Relaxed structures from a DFT study of these cases:
- a 2-atom Co cluster on α-cristobalite SiO2(101) with 4.9 Cl per nm²
- a single Co adatom on α-cristobalite SiO2(101) with 4.9 Cl per nm²
- a 3-atom Co cluster on α-cristobalite SiO2(101) with 4.9 Cl per nm²
- a 4-atom Co cluster on α-cristobalite SiO2(101) with 4.9 Cl per nm²
- a 5-atom Co cluster on α-cristobalite SiO2(101) with 4.9 Cl per nm²
- a 6-atom Co cluster on α-cristobalite SiO2(101) with 4.9 Cl per nm²

They can include metastable forms and reference structures, such as a clean host or a free molecule. Learned potentials proposed many of the starting structures, and made any amorphous part.

A slab (Cl8Co2H8O56Si32, net moment 4 μB), relaxed in rev-vdW-DF2 with the first 40 atoms held:
106
Lattice="12.8567 0 0 -2.0524 12.6918 0 0 0 27.2" pbc="T T F"
H 7.08 2.814 2
H 3.353 5.987 2
H -0.375 9.16 2
H 8.755 12.333 2
H 1.73 0.184 2.474
H 10.859 3.357 2.474
H 7.132 6.53 2.474
H 3.405 9.703 2.474
O 5.86 1.102 3.332
O 2.133 4.275 3.332
O 11.262 7.448 3.332
O 7.535 10.621 3.332
Si 6.589 2.542 3.355
Si 2.862 5.715 3.355
Si -0.866 8.888 3.355
Si 8.264 12.061 3.355
Si 2.254 0.294 3.843
O 9.267 0.518 3.774
Si 11.383 3.467 3.843
O 5.539 3.691 3.774
Si 7.656 6.64 3.843
O 1.812 6.864 3.774
Si 3.929 9.813 3.843
O 10.941 10.037 3.774
O 0 2.816 3.898
O 9.129 5.989 3.898
O 5.402 9.162 3.898
O 1.675 12.335 3.898
Si 5.232 0.017 4.345
O 2.383 1.84 4.29
Si 1.505 3.19 4.345
O 11.512 5.013 4.29
Si 10.634 6.363 4.345
O 7.785 8.186 4.29
Si 6.907 9.536 4.345
O 4.058 11.359 4.29
O 7.806 2.578 4.414
O 4.078 5.75 4.414
O 0.351 8.923 4.414
O 9.48 12.096 4.414
Si 9.104 1.715 4.861
O 10.416 2.674 4.893
Si 5.378 4.888 4.86
O 6.688 5.849 4.892
Si 1.65 8.061 4.862
O 2.96 9.021 4.891
Si 10.779 11.233 4.861
O -0.768 12.195 4.892
O 5.264 0.655 5.846
O 1.547 3.822 5.849
O 10.666 6.994 5.848
O 6.939 10.169 5.847
O 8.89 1.099 6.347
O 5.172 4.27 6.346
O 1.444 7.443 6.348
O 10.569 10.614 6.346
Si 4.761 0.382 7.365
O 0.292 2.116 7.394
Si 1.028 3.564 7.365
O 9.442 5.29 7.424
Si 10.166 6.743 7.373
O 5.714 8.465 7.422
Si 6.44 9.916 7.372
O 1.989 11.621 7.399
O 11.037 0.556 7.818
Si 9.566 1.254 7.819
O 3.69 1.529 7.801
O 7.331 3.742 7.816
Si 5.86 4.432 7.812
O -0.028 4.72 7.79
O 3.604 6.913 7.814
Si 2.129 7.598 7.819
O 9.106 7.895 7.8
O -0.125 10.083 7.805
Si -1.599 10.766 7.814
O 5.377 11.069 7.797
O 9.761 2.816 8.224
O 6.036 5.993 8.22
O 2.304 9.159 8.229
O -1.423 12.337 8.209
Si 12.53 0.945 8.323
O 6.003 0.476 8.407
O 2.261 3.623 8.427
Si 8.815 4.128 8.363
O 11.418 6.828 8.407
Si 5.087 7.302 8.361
O 7.69 10.003 8.406
Si 1.358 10.472 8.356
O 8.612 0.514 8.897
Si 3.566 2.759 8.859
O 4.895 3.682 8.881
Si -0.165 5.934 8.872
O 1.177 6.843 8.891
Si 8.965 9.111 8.878
O 10.303 10.028 8.892
Si 5.228 12.278 8.879
Cl 12.451 1.543 10.302
Cl 8.726 4.714 10.305
Cl 4.997 7.887 10.303
Cl 1.252 11.092 10.286
Cl -0.445 5.223 10.747
Cl 3.339 2.068 10.796
Cl 8.68 8.416 10.758
Cl 4.94 11.581 10.756
Co 1.44 0.955 11.681
Co 1.317 0.023 13.44

A slab (Cl8Co3H8O56Si32, net moment 5 μB), relaxed in r2SCAN+rVV10 with the first 40 atoms held:
107
Lattice="12.8567 0 0 -2.0524 12.6918 0 0 0 27.2" pbc="T T F"
H 7.08 2.814 2
H 3.353 5.987 2
H -0.375 9.16 2
H 8.755 12.333 2
H 1.73 0.184 2.474
H 10.859 3.357 2.474
H 7.132 6.53 2.474
H 3.405 9.703 2.474
O 5.86 1.102 3.332
O 2.133 4.275 3.332
O 11.262 7.448 3.332
O 7.535 10.621 3.332
Si 6.589 2.542 3.355
Si 2.862 5.715 3.355
Si -0.866 8.888 3.355
Si 8.264 12.061 3.355
Si 2.254 0.294 3.843
O 9.267 0.518 3.774
Si 11.383 3.467 3.843
O 5.539 3.691 3.774
Si 7.656 6.64 3.843
O 1.812 6.864 3.774
Si 3.929 9.813 3.843
O 10.941 10.037 3.774
O 0 2.816 3.898
O 9.129 5.989 3.898
O 5.402 9.162 3.898
O 1.675 12.335 3.898
Si 5.232 0.017 4.345
O 2.383 1.84 4.29
Si 1.505 3.19 4.345
O 11.512 5.013 4.29
Si 10.634 6.363 4.345
O 7.785 8.186 4.29
Si 6.907 9.536 4.345
O 4.058 11.359 4.29
O 7.806 2.578 4.414
O 4.078 5.75 4.414
O 0.351 8.923 4.414
O 9.48 12.096 4.414
Si 9.103 1.719 4.839
Si 5.377 4.892 4.844
Si 1.647 8.061 4.845
Si 10.779 11.239 4.838
O 10.405 2.675 4.866
O 6.68 5.848 4.864
O 2.951 9.02 4.862
O -0.774 12.192 4.865
O 5.259 0.624 5.842
O 1.485 3.836 5.835
O 10.701 7.02 5.808
O 6.956 10.141 5.853
O 8.896 1.116 6.32
O 5.209 4.285 6.329
O 1.445 7.443 6.314
O 10.576 10.64 6.321
O 9.436 5.304 7.31
Si 10.189 6.738 7.298
Si 4.775 0.397 7.364
O 0.308 2.146 7.399
Si 1.005 3.612 7.373
O 5.658 8.475 7.379
Si 6.432 9.888 7.359
O 1.991 11.654 7.466
O 9.114 7.891 7.678
O 11.052 0.609 7.762
Si 9.583 1.27 7.774
O 3.743 1.563 7.768
Si 5.839 4.46 7.806
O 3.563 6.932 7.81
Si 2.077 7.585 7.793
O -0.142 10.14 7.791
Si -1.609 10.809 7.779
O 5.431 11.075 7.788
O 7.324 3.812 7.868
O -0.021 4.736 7.889
O 9.736 2.834 8.162
O 5.986 6.02 8.195
O 2.26 9.156 8.161
O -1.466 12.358 8.194
Si 12.527 0.991 8.315
O 2.304 3.651 8.339
Si 8.842 4.159 8.26
Si 5.04 7.32 8.317
Si 1.346 10.464 8.33
O 6.045 0.475 8.359
O 11.39 6.823 8.352
O 7.658 9.893 8.43
O 8.639 0.526 8.844
Si 3.56 2.775 8.826
Si 8.997 9.069 8.764
O 10.279 10.032 8.816
Si 5.263 12.297 8.835
O 4.888 3.697 8.85
O 1.128 6.869 8.854
Si -0.21 5.909 9.073
Cl 12.415 1.587 10.236
Cl 8.912 4.835 10.211
Cl 5.006 7.941 10.245
Cl 1.24 10.959 10.298
Co 10.711 6.455 10.427
Cl 8.923 8.188 10.629
Cl 3.265 2.065 10.684
Cl 4.973 11.615 10.707
Co -0.278 5.197 11.192
Co -0.247 7.385 11.323
Cl 0.326 3.871 12.703

A slab (Cl8Co3H8O56Si32, net moment 5 μB), relaxed in r2SCAN+rVV10 with the first 40 atoms held:
107
Lattice="12.8567 0 0 -2.0524 12.6918 0 0 0 27.2" pbc="T T F"
H 7.08 2.814 2
H 3.353 5.987 2
H -0.375 9.16 2
H 8.755 12.333 2
H 1.73 0.184 2.474
H 10.859 3.357 2.474
H 7.132 6.53 2.474
H 3.405 9.703 2.474
O 5.86 1.102 3.332
O 2.133 4.275 3.332
O 11.262 7.448 3.332
O 7.535 10.621 3.332
Si 6.589 2.542 3.355
Si 2.862 5.715 3.355
Si -0.866 8.888 3.355
Si 8.264 12.061 3.355
Si 2.254 0.294 3.843
O 9.267 0.518 3.774
Si 11.383 3.467 3.843
O 5.539 3.691 3.774
Si 7.656 6.64 3.843
O 1.812 6.864 3.774
Si 3.929 9.813 3.843
O 10.941 10.037 3.774
O 0 2.816 3.898
O 9.129 5.989 3.898
O 5.402 9.162 3.898
O 1.675 12.335 3.898
Si 5.232 0.017 4.345
O 2.383 1.84 4.29
Si 1.505 3.19 4.345
O 11.512 5.013 4.29
Si 10.634 6.363 4.345
O 7.785 8.186 4.29
Si 6.907 9.536 4.345
O 4.058 11.359 4.29
O 7.806 2.578 4.414
O 4.078 5.75 4.414
O 0.351 8.923 4.414
O 9.48 12.096 4.414
Si 9.109 1.721 4.844
Si 5.376 4.892 4.843
Si 1.648 8.064 4.843
Si 10.778 11.237 4.84
O 10.408 2.68 4.863
O 6.68 5.847 4.865
O 2.952 9.02 4.865
O -0.776 12.193 4.866
O 5.251 0.643 5.837
O 1.549 3.813 5.838
O 10.649 6.989 5.838
O 6.92 10.17 5.835
O 8.957 1.11 6.324
O 5.173 4.287 6.322
O 1.446 7.454 6.321
O 10.576 10.62 6.314
Si 4.71 0.376 7.333
Si 1.04 3.574 7.35
O 5.703 8.43 7.345
Si 6.406 9.881 7.337
O 1.903 11.641 7.343
O 0.293 2.142 7.391
O 9.409 5.306 7.4
Si 10.148 6.741 7.352
Si 9.583 1.276 7.81
O 3.689 1.544 7.77
O 7.295 3.781 7.808
Si 5.822 4.441 7.793
O 0.005 4.741 7.756
O 3.569 6.948 7.808
Si 2.101 7.621 7.789
O 9.117 7.904 7.79
O -0.169 10.087 7.821
Si -1.627 10.78 7.782
O 5.31 10.985 7.785
O 11.063 0.631 7.883
O -1.436 12.343 8.147
O 9.705 2.847 8.166
O 5.974 5.993 8.205
O 2.26 9.183 8.168
Si 12.571 0.969 8.322
Si 8.774 4.147 8.326
Si 5.06 7.312 8.311
Si 1.321 10.484 8.303
O 5.945 0.397 8.375
O 2.269 3.619 8.394
O 11.4 6.8 8.368
O 7.644 9.965 8.367
O 8.592 0.417 8.742
Si 3.556 2.751 8.845
O 4.866 3.683 8.834
Si -0.17 5.941 8.828
O 1.139 6.881 8.846
Si 8.941 9.127 8.839
O 10.247 10.07 8.836
Si 5.191 12.244 8.79
Cl 8.664 4.956 10.225
Cl 5.01 7.971 10.221
Cl 1.303 11.11 10.225
Cl -0.112 1.566 10.286
Cl 3.34 2.056 10.718
Cl -0.456 5.216 10.684
Cl 8.681 8.467 10.722
Cl 5.015 11.603 10.734
Co 8.49 0.718 11.196
Co 8.926 2.897 11.241
Co 10.655 1.433 11.3

A slab (Cl8Co3H8O56Si32, net moment 5 μB), relaxed in r2SCAN+rVV10 with the first 40 atoms held:
107
Lattice="12.8567 0 0 -2.0524 12.6918 0 0 0 27.2" pbc="T T F"
H 7.08 2.814 2
H 3.353 5.987 2
H -0.375 9.16 2
H 8.755 12.333 2
H 1.73 0.184 2.474
H 10.859 3.357 2.474
H 7.132 6.53 2.474
H 3.405 9.703 2.474
O 5.86 1.102 3.332
O 2.133 4.275 3.332
O 11.262 7.448 3.332
O 7.535 10.621 3.332
Si 6.589 2.542 3.355
Si 2.862 5.715 3.355
Si -0.866 8.888 3.355
Si 8.264 12.061 3.355
Si 2.254 0.294 3.843
O 9.267 0.518 3.774
Si 11.383 3.467 3.843
O 5.539 3.691 3.774
Si 7.656 6.64 3.843
O 1.812 6.864 3.774
Si 3.929 9.813 3.843
O 10.941 10.037 3.774
O 0 2.816 3.898
O 9.129 5.989 3.898
O 5.402 9.162 3.898
O 1.675 12.335 3.898
Si 5.232 0.017 4.345
O 2.383 1.84 4.29
Si 1.505 3.19 4.345
O 11.512 5.013 4.29
Si 10.634 6.363 4.345
O 7.785 8.186 4.29
Si 6.907 9.536 4.345
O 4.058 11.359 4.29
O 7.806 2.578 4.414
O 4.078 5.75 4.414
O 0.351 8.923 4.414
O 9.48 12.096 4.414
Si 9.102 1.718 4.843
Si 5.378 4.894 4.831
Si 1.65 8.066 4.845
Si 10.776 11.237 4.843
O 10.407 2.674 4.864
O 6.68 5.847 4.864
O 2.952 9.023 4.866
O -0.776 12.193 4.866
O 5.296 0.634 5.838
O 1.561 3.829 5.834
O 10.674 7.002 5.829
O 6.887 10.13 5.849
O 8.908 1.117 6.325
O 5.192 4.26 6.301
O 1.467 7.47 6.332
O 10.565 10.636 6.323
Si 4.776 0.41 7.343
O 0.379 2.152 7.417
Si 1.073 3.601 7.354
O 9.464 5.355 7.438
Si 10.194 6.789 7.354
Si 6.441 10.072 7.409
O 1.954 11.692 7.421
O 11.11 0.644 7.711
O 3.76 1.627 7.699
Si 5.907 4.509 7.727
O 5.677 8.665 7.679
O -0.124 10.122 7.725
Si 9.63 1.295 7.755
O 7.363 3.816 7.763
O 0.027 4.751 7.775
O 3.633 7.019 7.779
Si 2.149 7.652 7.788
O 9.161 7.955 7.767
Si -1.59 10.796 7.77
O 5.539 11.35 7.759
O 6.067 6.087 8.006
O 9.787 2.865 8.121
O 2.269 9.209 8.196
O -1.411 12.357 8.153
Si 12.576 0.975 8.289
Si 8.846 4.157 8.311
O 7.779 10.111 8.328
Si 1.33 10.507 8.315
O 5.963 0.495 8.444
O 2.322 3.683 8.39
O 11.465 6.859 8.351
Si 5.106 7.34 8.372
Si 3.643 2.842 8.748
O 4.945 3.784 8.811
Si -0.125 5.978 8.822
O 1.211 6.876 8.846
Si 8.993 9.179 8.813
O 8.753 0.561 8.892
O 10.348 10.057 8.864
Si 5.22 12.323 9.095
Cl 12.462 1.531 10.238
Cl 1.116 11.098 10.242
Cl 8.754 4.665 10.269
Cl 4.595 10.699 10.317
Cl 5.008 7.41 10.391
Co 5.825 1.205 10.496
Cl 3.555 2.041 10.641
Co 8.088 1.039 10.691
Cl -0.426 5.279 10.691
Cl 8.642 8.47 10.67
Co 6.808 1.181 12.534

A slab (Cl8Co3H8O56Si32, net moment 5 μB), relaxed in r2SCAN+rVV10 with the first 40 atoms held:
107
Lattice="12.8567 0 0 -2.0524 12.6918 0 0 0 27.2" pbc="T T F"
H 7.08 2.814 2
H 3.353 5.987 2
H -0.375 9.16 2
H 8.755 12.333 2
H 1.73 0.184 2.474
H 10.859 3.357 2.474
H 7.132 6.53 2.474
H 3.405 9.703 2.474
O 5.86 1.102 3.332
O 2.133 4.275 3.332
O 11.262 7.448 3.332
O 7.535 10.621 3.332
Si 6.589 2.542 3.355
Si 2.862 5.715 3.355
Si -0.866 8.888 3.355
Si 8.264 12.061 3.355
Si 2.254 0.294 3.843
O 9.267 0.518 3.774
Si 11.383 3.467 3.843
O 5.539 3.691 3.774
Si 7.656 6.64 3.843
O 1.812 6.864 3.774
Si 3.929 9.813 3.843
O 10.941 10.037 3.774
O 0 2.816 3.898
O 9.129 5.989 3.898
O 5.402 9.162 3.898
O 1.675 12.335 3.898
Si 5.232 0.017 4.345
O 2.383 1.84 4.29
Si 1.505 3.19 4.345
O 11.512 5.013 4.29
Si 10.634 6.363 4.345
O 7.785 8.186 4.29
Si 6.907 9.536 4.345
O 4.058 11.359 4.29
O 7.806 2.578 4.414
O 4.078 5.75 4.414
O 0.351 8.923 4.414
O 9.48 12.096 4.414
Si 9.105 1.724 4.834
Si 5.378 4.892 4.844
Si 10.777 11.236 4.831
O 10.411 2.674 4.866
O 6.678 5.849 4.865
Si 1.652 8.066 4.851
O 2.952 9.025 4.863
O -0.778 12.196 4.862
O 5.29 0.644 5.842
O 10.617 7.018 5.834
O 6.961 10.221 5.795
O 1.487 3.704 5.875
O 8.911 1.139 6.322
O 5.186 4.3 6.333
O 1.511 7.472 6.346
O 10.589 10.584 6.287
O 5.716 8.526 7.322
Si 6.469 9.956 7.298
Si 4.784 0.439 7.361
Si 1.082 3.651 7.433
Si 10.172 6.875 7.394
O 1.949 11.724 7.414
O 9.466 5.418 7.499
O 11.084 0.69 7.744
O 7.376 3.84 7.745
O 0.093 4.882 7.717
Si -1.578 10.816 7.721
O 5.409 11.121 7.697
Si 9.605 1.349 7.763
O 3.789 1.639 7.771
Si 5.9 4.488 7.774
Si 2.157 7.683 7.819
O -0.115 10.131 7.769
O 0.326 2.287 7.869
O 3.633 7.024 7.899
O 9.19 8.046 7.89
O -1.368 12.411 7.963
O 6.045 6.054 8.143
O 9.763 2.9 8.167
O 2.318 9.255 8.162
O 2.42 3.799 8.323
Si 8.834 4.215 8.348
O 11.488 6.935 8.335
Si 5.152 7.379 8.296
O 7.695 10.056 8.316
Si 1.351 10.532 8.313
O 6.023 0.458 8.416
Si 12.551 0.912 8.368
O 8.651 0.58 8.817
Si 3.636 2.863 8.821
Si -0.124 6.047 8.822
O 10.299 10.242 8.849
Si 5.305 12.32 8.762
O 4.99 3.735 8.873
O 1.198 6.974 8.896
Si 8.969 9.21 9.082
Cl 5.286 8.036 10.227
Cl 8.685 4.709 10.294
Cl 1.256 11.106 10.252
Cl 12.298 0.765 10.432
Co 7.269 10.227 10.513
Cl -0.439 5.22 10.628
Cl 3.24 2.159 10.669
Co 9.417 11.087 10.734
Cl 5.223 11.498 10.655
Co 8.983 8.787 11.21
Cl 9.905 7.43 12.519

A slab (Cl8Co3H8O56Si32, net moment 5 μB), relaxed in r2SCAN+rVV10 with the first 40 atoms held:
107
Lattice="12.8567 0 0 -2.0524 12.6918 0 0 0 27.2" pbc="T T F"
H 7.08 2.814 2
H 3.353 5.987 2
H -0.375 9.16 2
H 8.755 12.333 2
H 1.73 0.184 2.474
H 10.859 3.357 2.474
H 7.132 6.53 2.474
H 3.405 9.703 2.474
O 5.86 1.102 3.332
O 2.133 4.275 3.332
O 11.262 7.448 3.332
O 7.535 10.621 3.332
Si 6.589 2.542 3.355
Si 2.862 5.715 3.355
Si -0.866 8.888 3.355
Si 8.264 12.061 3.355
Si 2.254 0.294 3.843
O 9.267 0.518 3.774
Si 11.383 3.467 3.843
O 5.539 3.691 3.774
Si 7.656 6.64 3.843
O 1.812 6.864 3.774
Si 3.929 9.813 3.843
O 10.941 10.037 3.774
O 0 2.816 3.898
O 9.129 5.989 3.898
O 5.402 9.162 3.898
O 1.675 12.335 3.898
Si 5.232 0.017 4.345
O 2.383 1.84 4.29
Si 1.505 3.19 4.345
O 11.512 5.013 4.29
Si 10.634 6.363 4.345
O 7.785 8.186 4.29
Si 6.907 9.536 4.345
O 4.058 11.359 4.29
O 7.806 2.578 4.414
O 4.078 5.75 4.414
O 0.351 8.923 4.414
O 9.48 12.096 4.414
Si 9.1 1.721 4.835
Si 5.377 4.889 4.849
Si 1.651 8.068 4.831
Si 10.778 11.239 4.848
O 10.413 2.662 4.864
O 6.674 5.852 4.862
O 2.952 9.024 4.866
O -0.775 12.196 4.867
O 5.275 0.648 5.833
O 1.503 3.812 5.846
O 10.708 6.966 5.846
O 6.947 10.164 5.837
O 8.868 1.078 6.293
O 5.179 4.283 6.329
O 1.459 7.454 6.306
O 10.591 10.667 6.347
Si 4.794 0.385 7.347
Si 10.175 6.661 7.346
O 0.361 2.095 7.449
Si 1.073 3.546 7.375
O 9.458 5.239 7.369
O 5.757 8.435 7.374
Si 6.469 9.881 7.352
O 1.99 11.649 7.378
O 11.04 0.583 7.703
Si 9.557 1.255 7.735
O 7.37 3.75 7.739
Si 2.163 7.633 7.744
O 9.154 7.854 7.74
O 3.753 1.533 7.789
Si 5.912 4.405 7.774
O 3.624 6.956 7.753
O -0.127 10.148 7.815
Si -1.613 10.777 7.822
O 5.419 11.017 7.808
O 0.019 4.659 7.896
O 9.757 2.799 8.137
O 2.296 9.187 8.15
O 6.018 5.969 8.196
Si 12.485 0.948 8.294
O 2.352 3.641 8.348
Si 5.11 7.286 8.298
Si 1.371 10.495 8.309
O -1.503 12.326 8.306
O 6.045 0.425 8.364
O 11.422 6.76 8.404
O 7.723 9.935 8.369
Si 8.8 4.194 8.493
O 8.654 0.478 8.821
Si 3.622 2.764 8.828
O 4.951 3.66 8.847
Si -0.111 5.968 8.825
O 1.203 6.883 8.795
Si 8.993 9.042 8.814
Si 5.274 12.257 8.838
O 10.311 9.972 8.857
Co 10.427 3.255 10.115
Cl 12.197 1.646 10.236
Cl 5.003 7.902 10.224
Cl 1.338 11.074 10.247
Co 8.738 4.695 10.632
Cl 3.272 2.093 10.701
Cl 8.713 8.269 10.66
Cl 5.01 11.611 10.728
Cl -0.055 5.505 10.858
Co 10.844 4.837 11.699
Cl 8.937 5.196 12.797

A slab (Cl8Co3H8O56Si32, net moment 7 μB), relaxed in r2SCAN+rVV10 with the first 40 atoms held:
107
Lattice="12.8567 0 0 -2.0524 12.6918 0 0 0 27.2" pbc="T T F"
H 7.08 2.814 2
H 3.353 5.987 2
H -0.375 9.16 2
H 8.755 12.333 2
H 1.73 0.184 2.474
H 10.859 3.357 2.474
H 7.132 6.53 2.474
H 3.405 9.703 2.474
O 5.86 1.102 3.332
O 2.133 4.275 3.332
O 11.262 7.448 3.332
O 7.535 10.621 3.332
Si 6.589 2.542 3.355
Si 2.862 5.715 3.355
Si -0.866 8.888 3.355
Si 8.264 12.061 3.355
Si 2.254 0.294 3.843
O 9.267 0.518 3.774
Si 11.383 3.467 3.843
O 5.539 3.691 3.774
Si 7.656 6.64 3.843
O 1.812 6.864 3.774
Si 3.929 9.813 3.843
O 10.941 10.037 3.774
O 0 2.816 3.898
O 9.129 5.989 3.898
O 5.402 9.162 3.898
O 1.675 12.335 3.898
Si 5.232 0.017 4.345
O 2.383 1.84 4.29
Si 1.505 3.19 4.345
O 11.512 5.013 4.29
Si 10.634 6.363 4.345
O 7.785 8.186 4.29
Si 6.907 9.536 4.345
O 4.058 11.359 4.29
O 7.806 2.578 4.414
O 4.078 5.75 4.414
O 0.351 8.923 4.414
O 9.48 12.096 4.414
Si 9.105 1.717 4.837
Si 5.383 4.896 4.841
O 10.403 2.677 4.864
O 6.68 5.854 4.866
Si 1.642 8.06 4.858
O 2.952 9.015 4.866
Si 10.778 11.243 4.853
O -0.767 12.188 4.861
O 5.227 0.632 5.848
O 1.626 3.814 5.823
O 10.643 6.994 5.83
O 6.906 10.15 5.843
O 8.875 1.104 6.305
O 5.254 4.293 6.34
O 1.406 7.472 6.34
O 10.563 10.71 6.356
O 0.145 2.164 7.243
Si 0.869 3.591 7.218
Si 10.12 6.821 7.345
Si 6.352 9.963 7.347
Si 4.711 0.381 7.353
O 9.262 5.432 7.409
O 5.528 8.571 7.414
O 1.943 11.633 7.433
O -0.089 4.838 7.482
O 9.126 8.037 7.71
O 5.365 11.185 7.728
O 10.991 0.665 7.836
Si 9.533 1.312 7.766
O 3.651 1.559 7.759
Si 5.782 4.543 7.846
Si -1.701 10.952 7.847
O 3.459 6.974 7.889
Si 1.952 7.581 7.862
O -0.247 10.241 7.904
O 9.676 2.906 8.063
O 7.239 3.894 8.124
O 5.884 6.104 8.209
Si 8.803 4.215 8.334
O 2.08 9.141 8.292
O -1.518 12.5 8.25
O 5.924 0.509 8.406
Si 12.455 1.151 8.447
O 2.048 3.573 8.406
O 11.333 6.801 8.39
Si 4.937 7.408 8.356
O 7.567 9.989 8.404
Si 1.257 10.518 8.388
Si 3.452 2.807 8.736
O 8.511 0.668 8.829
O 4.703 3.795 8.806
Si -0.313 5.768 8.849
Si 8.91 9.199 8.819
Si 5.197 12.365 8.825
O 1.024 6.747 8.876
O 10.164 10.199 8.871
Co 0.826 3.094 10.132
Cl 9.195 4.704 10.321
Cl 4.923 7.997 10.291
Cl 1.278 11.192 10.302
Co 11.81 4.397 10.565
Co 11.964 1.618 10.66
Cl 3.062 2.218 10.687
Cl 8.675 8.385 10.654
Cl 4.967 11.628 10.683
Cl 8.719 12.652 11.273
Cl -0.379 3.193 12.367

A slab (Cl8Co3H8O56Si32, net moment 5 μB), relaxed in PBEsol with the first 40 atoms held:
107
Lattice="12.8567 0 0 -2.0524 12.6918 0 0 0 27.2" pbc="T T F"
H 7.08 2.814 2
H 3.353 5.987 2
H -0.375 9.16 2
H 8.755 12.333 2
H 1.73 0.184 2.474
H 10.859 3.357 2.474
H 7.132 6.53 2.474
H 3.405 9.703 2.474
O 5.86 1.102 3.332
O 2.133 4.275 3.332
O 11.262 7.448 3.332
O 7.535 10.621 3.332
Si 6.589 2.542 3.355
Si 2.862 5.715 3.355
Si -0.866 8.888 3.355
Si 8.264 12.061 3.355
Si 2.254 0.294 3.843
O 9.267 0.518 3.774
Si 11.383 3.467 3.843
O 5.539 3.691 3.774
Si 7.656 6.64 3.843
O 1.812 6.864 3.774
Si 3.929 9.813 3.843
O 10.941 10.037 3.774
O 0 2.816 3.898
O 9.129 5.989 3.898
O 5.402 9.162 3.898
O 1.675 12.335 3.898
Si 5.232 0.017 4.345
O 2.383 1.84 4.29
Si 1.505 3.19 4.345
O 11.512 5.013 4.29
Si 10.634 6.363 4.345
O 7.785 8.186 4.29
Si 6.907 9.536 4.345
O 4.058 11.359 4.29
O 7.806 2.578 4.414
O 4.078 5.75 4.414
O 0.351 8.923 4.414
O 9.48 12.096 4.414
Si 9.1 1.713 4.841
O 10.419 2.65 4.866
Si 5.385 4.891 4.866
O 6.681 5.861 4.875
Si 1.652 8.064 4.857
O 2.958 9.024 4.883
Si 10.782 11.241 4.862
O -0.765 12.196 4.882
O 5.261 0.651 5.843
O 1.546 3.84 5.835
O 6.932 10.164 5.85
O 10.647 6.942 5.859
O 8.886 1.002 6.288
O 5.238 4.313 6.37
O 1.451 7.491 6.364
O 10.596 10.717 6.388
Si 4.77 0.5 7.375
O 0.281 2.226 7.447
Si 1.047 3.65 7.357
Si 10.136 6.833 7.398
Si 6.47 10.036 7.396
O 1.992 11.756 7.525
O 5.644 8.66 7.563
Si 9.602 1.451 7.669
O 9.815 3.035 7.661
O -0.009 4.823 7.748
O 9.33 5.504 7.719
O 9.198 8.127 7.678
O 11.016 0.66 7.829
O 3.744 1.692 7.755
Si 5.925 4.54 7.843
Si 2.127 7.693 7.83
O 5.529 11.311 7.78
O 7.375 3.864 7.933
O 3.6 7.033 7.85
O -0.137 10.253 7.895
Si -1.616 10.91 7.869
O 6.033 6.13 8.18
O 2.261 9.256 8.231
O -1.473 12.475 8.31
O 6.03 0.625 8.396
Si 12.482 1.08 8.362
O 2.282 3.75 8.395
O 11.454 6.983 8.365
Si 5.078 7.406 8.417
O 7.72 10.126 8.421
Si 1.356 10.58 8.429
Si 8.911 4.143 8.589
Si 3.593 2.897 8.843
Si -0.166 6.053 8.783
Si 5.29 12.497 8.844
O 8.612 0.878 8.895
O 4.894 3.842 8.897
O 1.182 6.927 8.914
Si 8.996 9.22 8.852
O 10.298 10.18 8.96
Cl 12.29 1.789 10.294
Co 8.798 2.376 10.278
Co 10.577 3.854 10.339
Cl 4.977 7.882 10.38
Cl 1.331 11.099 10.385
Cl 8.693 8.362 10.65
Cl 3.28 2.152 10.698
Cl -0.508 5.286 10.69
Cl 5.111 11.851 10.749
Co 8.584 4.438 10.812
Cl 7.488 5.322 12.328
